Calculations on AgAs2 [#14] with r2SCAN yield an elastic stiffness C11 of 80.8 GPa, an elastic stiffness C12 of 46.8 GPa, an elastic stiffness C13 of 45.5 GPa, an elastic stiffness C22 of 88.9 GPa, an elastic stiffness C23 of 40.8 GPa and an elastic stiffness C33 of 79.6 GPa.
Calculations on InZr4S8 [#166] with r²SCAN+rVV10 yield an elastic stiffness C11 of 113 GPa, an elastic stiffness C12 of 18.2 GPa, an elastic stiffness C13 of -3.8 GPa, an elastic stiffness C33 of 14.2 GPa, an elastic stiffness C44 of 14.5 GPa and an elastic stiffness C14 of -4.6 GPa.
Calculations on U2Ni2In [#127] with r2SCAN yield an elastic stiffness C11 of 143 GPa, an elastic stiffness C12 of 79.5 GPa, an elastic stiffness C13 of 91.2 GPa, an elastic stiffness C33 of 120 GPa, an elastic stiffness C44 of 49.3 GPa and an elastic stiffness C66 of 50.1 GPa.
Calculations on La2Cu2Al3 [C2/m] with r2SCAN yield an elastic stiffness C46 of 0.0 GPa.
Calculations on TiNbMo6 [Amm2] with r2SCAN yield an elastic stiffness C11 of 360 GPa, an elastic stiffness C12 of 149 GPa, an elastic stiffness C13 of 210 GPa, an elastic stiffness C22 of 417 GPa, an elastic stiffness C23 of 147 GPa and an elastic stiffness C33 of 363 GPa.
With r²SCAN+U, we obtain for Cs3UCl6 [P21/c] an elastic stiffness C46 of -1.6 GPa.
Calculations on RuPtAg [#129] with r2SCAN yield an elastic stiffness C11 of 425 GPa, an elastic stiffness C12 of 86.1 GPa, an elastic stiffness C13 of 141 GPa, an elastic stiffness C33 of 266 GPa, an elastic stiffness C44 of 74.6 GPa and an elastic stiffness C66 of 69.3 GPa.
With r²SCAN+rVV10, we obtain for beta-PbO [Pbcm] an elastic stiffness C11 of 37.6 GPa, an elastic stiffness C12 of 7.3 GPa, an elastic stiffness C13 of 13.4 GPa, an elastic stiffness C22 of 50.1 GPa, an elastic stiffness C23 of 32.8 GPa and an elastic stiffness C33 of 112 GPa.
Calculations on BaAu2GeSe3S [#1] with r²SCAN+rVV10 yield an elastic stiffness C44 of 7.9 GPa, an elastic stiffness C55 of 14.8 GPa, an elastic stiffness C66 of 14.8 GPa, an elastic stiffness C14 of 7.1 GPa, an elastic stiffness C15 of 0.1 GPa and an elastic stiffness C16 of 1.0 GPa.
With r2SCAN, we obtain for terbium metaborate (TbB3O6) [#15] an elastic stiffness C44 of 102 GPa, an elastic stiffness C55 of 99.9 GPa, an elastic stiffness C66 of 37.7 GPa, an elastic stiffness C15 of 39.6 GPa, an elastic stiffness C25 of 29.3 GPa and an elastic stiffness C35 of 43.3 GPa.
Calculations on Na2Pd(NO3)4 [P21/c] with r2SCAN yield an elastic stiffness C46 of 1.5 GPa.
Calculations on LiGaRh4O8 [#216] with r2SCAN yield an elastic stiffness C11 of 256 GPa, an elastic stiffness C12 of 134 GPa and an elastic stiffness C44 of 64.1 GPa.
With r2SCAN, we obtain for CaY4Zn5 [#123] an elastic stiffness C11 of 92.1 GPa, an elastic stiffness C12 of 39.8 GPa, an elastic stiffness C13 of 41.8 GPa, an elastic stiffness C33 of 91.2 GPa, an elastic stiffness C44 of 45.4 GPa and an elastic stiffness C66 of 46.2 GPa.
Calculations on CoMn5S8 [#216] with r2SCAN yield an elastic stiffness C11 of 80.2 GPa, an elastic stiffness C12 of 67.8 GPa and an elastic stiffness C44 of 41.1 GPa.
With r2SCAN, we obtain for Nb2IrB2 [#71] an elastic stiffness C44 of 128 GPa, an elastic stiffness C55 of 202 GPa and an elastic stiffness C66 of 210 GPa.
With r2SCAN, we obtain for Hg2CdZnS4 [#121] an elastic stiffness C11 of 78.6 GPa, an elastic stiffness C12 of 56.5 GPa, an elastic stiffness C13 of 56.3 GPa, an elastic stiffness C33 of 76.6 GPa, an elastic stiffness C44 of 27.1 GPa and an elastic stiffness C66 of 28.4 GPa.
With r2SCAN, we obtain for Ca2ScNbO6 [#12] an elastic stiffness C44 of 93.6 GPa, an elastic stiffness C55 of 101 GPa, an elastic stiffness C66 of 79.7 GPa, an elastic stiffness C15 of -0.4 GPa, an elastic stiffness C25 of -17.2 GPa and an elastic stiffness C35 of -21.8 GPa.
Calculations on CaMnTi2O6 [P42mc] with r²SCAN+U yield an elastic stiffness C11 of 356 GPa, an elastic stiffness C12 of 117 GPa, an elastic stiffness C13 of 119 GPa, an elastic stiffness C33 of 265 GPa, an elastic stiffness C44 of 103 GPa and an elastic stiffness C66 of 108 GPa.
With r2SCAN, we obtain for Na5Hf2F13 [#12] an elastic stiffness C46 of 4.5 GPa.
Calculations on SrNi3Zn9 [#12] with r2SCAN yield an elastic stiffness C11 of 189 GPa, an elastic stiffness C12 of 58.5 GPa, an elastic stiffness C13 of 67.3 GPa, an elastic stiffness C22 of 124 GPa, an elastic stiffness C23 of 90.5 GPa and an elastic stiffness C33 of 138 GPa.
With r2SCAN, we obtain for Ba2AuZn [Amm2] an elastic stiffness C44 of 10.2 GPa, an elastic stiffness C55 of 10.4 GPa and an elastic stiffness C66 of 5.9 GPa.
With r²SCAN+U+rVV10, we obtain for cesium tetrabromomanganate(II) (Cs2MnBr4) [#62] an elastic stiffness C44 of 3.3 GPa, an elastic stiffness C55 of 5.6 GPa and an elastic stiffness C66 of 4.3 GPa.
Calculations on GdRu2Al10 [#63] with r2SCAN yield an elastic stiffness C44 of 77.2 GPa, an elastic stiffness C55 of 77.6 GPa and an elastic stiffness C66 of 58.3 GPa.
Calculations on Zn3FeO4 [Amm2] with r²SCAN+U yield an elastic stiffness C44 of 53.8 GPa, an elastic stiffness C55 of 48.0 GPa and an elastic stiffness C66 of 8.8 GPa.
Calculations on Sc8GeSe4S3 [#166] with r2SCAN yield an elastic stiffness C11 of 162 GPa, an elastic stiffness C12 of 49.9 GPa, an elastic stiffness C13 of 62.0 GPa, an elastic stiffness C33 of 151 GPa, an elastic stiffness C44 of 72.7 GPa and an elastic stiffness C14 of -23.1 GPa.
Calculations on Mn5Sb [Cmmm] with r2SCAN yield an elastic stiffness C44 of 65.1 GPa, an elastic stiffness C55 of 65.7 GPa and an elastic stiffness C66 of 62.1 GPa.
Calculations on BaBSe3 [P21/c] with r²SCAN+rVV10 yield an elastic stiffness C46 of 4.0 GPa.
Calculations on Sc2Cr4Al3C3 [#15] with r2SCAN yield an elastic stiffness C46 of 0.3 GPa.
Calculations on Hf2Ti3Bi2 [#12] with r2SCAN yield an elastic stiffness C44 of 69.9 GPa, an elastic stiffness C55 of 52.4 GPa, an elastic stiffness C66 of 80.8 GPa, an elastic stiffness C15 of 15.1 GPa, an elastic stiffness C25 of 10.7 GPa and an elastic stiffness C35 of -0.5 GPa.
With r²SCAN+rVV10, we obtain for SrLaCuTe2Se [Cmcm] an elastic stiffness C11 of 84.9 GPa, an elastic stiffness C12 of 32.8 GPa, an elastic stiffness C13 of 22.9 GPa, an elastic stiffness C22 of 68.6 GPa, an elastic stiffness C23 of 32.2 GPa and an elastic stiffness C33 of 85.3 GPa.
Calculations on CaV4O8 [#12] with r²SCAN+U yield an elastic stiffness C46 of 1.9 GPa.
Calculations on Sc3Zn2In4 [#12] with r2SCAN yield an elastic stiffness C11 of 142 GPa, an elastic stiffness C12 of 53.4 GPa, an elastic stiffness C13 of 33.8 GPa, an elastic stiffness C22 of 151 GPa, an elastic stiffness C23 of 49.7 GPa and an elastic stiffness C33 of 131 GPa.